La3Ir4Ge16 (I4/mmm); r2SCAN; volume: 20 A^3/atom
NaAlS2 (I-42d); r2SCAN; formation energy from the elements: -1.4 eV per atom